Na<sub>5</sub>GaGe<sub>2</sub> [No. 11], neutral vacant Ge site (7-fold site), 32-atom supercell, referenced to the pure elements by PBEsol (remark: doubtful: a label or description may not fit the structure that was computed) => defect formation enthalpy ΔH<sub>f</sub> 1.24 eV